Within r2SCAN, the (110) surface of CaFeO2 (P-421m) (atoms: as cut, against: InP) is found to have an E_vac − E_VBM (semilocal DFT) of 5.42 eV and a CBM depth below vacuum (semi-local functional) of 4.35 eV. Within r²SCAN+rVV10, a (110) slab of tetragonal Tl2CdSnTe4 (#121) (atoms: as cut) is found to have an E_vac − E_VBM (semilocal DFT) of 3.59 eV and a CBM depth below vacuum (semi-local functional) of 3.34 eV. A (010) slab of monoclinic ZnIn2GeN4 (#7) was studied in r2SCAN, where its E_vac − E_VBM (semilocal DFT) equals 5.36 eV and its CBM depth below vacuum (semi-local functional) equals 4.54 eV. A (010) slab of monoclinic Sr2MgWO6 (#14) was studied in r²SCAN+rVV10 (remark: about 1.0 eV less on a face of like energy), where its E_vac − E_VBM (semilocal DFT) equals 6.64 eV and its CBM depth below vacuum (semi-local functional) equals 3.18 eV. Within r²SCAN+rVV10, a (312) slab of tetragonal CdAl4Sb4S (#82) is found to have an E_vac − E_VBM (semilocal DFT) of 5.15 eV and a CBM depth below vacuum (semi-local functional) of 3.72 eV. A (010) slab of orthorhombic K2CdSnO4 (#31) was studied in r²SCAN+rVV10, where its E_vac − E_VBM (semilocal DFT) equals 4.23 eV and its CBM depth below vacuum (semi-local functional) equals 2.15 eV. Within r²SCAN+rVV10, a (0001) slab of β-SrAl2O4 (#182) (atoms: as cut) (remark: from the mean of two faces 1.4 eV apart) is found to have an E_vac − E_VBM (semilocal DFT) of 4.64 eV and a CBM depth below vacuum (semi-local functional) of 0.65 eV. Within r²SCAN+rVV10, a (001) slab of calcium ferrite-type CaAl2O4 (#62) (remark: about 2.4 eV less on a face of like energy) is found to have an E_vac − E_VBM (semilocal DFT) of 6.91 eV and a CBM depth below vacuum (semi-local functional) of 1.46 eV. Within r²SCAN+rVV10, a (11-20) slab of trigonal HoAgSeS (#156) (remark: 4f levels left out) is found to have an E_vac − E_VBM (semilocal DFT) of 5.32 eV and a CBM depth below vacuum (semi-local functional) of 3.10 eV. A (110) slab of tetragonal CuCdGaS3 (#81) (against: water) was studied in r²SCAN+rVV10, where its E_vac − E_VBM (semilocal DFT) equals 5.38 eV and its CBM depth below vacuum (semi-local functional) equals 4.44 eV. The (001) surface of HoBiSe3 (Pnma) was studied in r²SCAN+rVV10 (remark: 4f levels left out), where its E_vac − E_VBM (semilocal DFT) equals 5.83 eV and its CBM depth below vacuum (semi-local functional) equals 4.54 eV. Within r²SCAN+rVV10, a (101) slab of monoclinic CuNb3O8 (#14) is found to have an E_vac − E_VBM (semilocal DFT) of 5.82 eV and a CBM depth below vacuum (semi-local functional) of 4.98 eV. A (0001) slab of ilmenite ZnSnO3 was studied in r²SCAN+rVV10, where its E_vac − E_VBM (semilocal DFT) equals 7.04 eV and its CBM depth below vacuum (semi-local functional) equals 4.84 eV. Within r²SCAN+rVV10, a (110) slab of cubic Sr2AlNbO6 (#225) is found to have an E_vac − E_VBM (semilocal DFT) of 6.88 eV and a CBM depth below vacuum (semi-local functional) of 3.38 eV. A (110) slab of tetragonal ordered Mg0.75Zn0.25Te (#121) was studied in r²SCAN+rVV10, where its E_vac − E_VBM (semilocal DFT) equals 5.95 eV and its CBM depth below vacuum (semi-local functional) equals 3.27 eV. Within r²SCAN+rVV10, the (010) surface of Cs2SiAs2 (Ibam) (atoms: as cut) is found to have an E_vac − E_VBM (semilocal DFT) of 2.24 eV and a CBM depth below vacuum (semi-local functional) of 0.87 eV.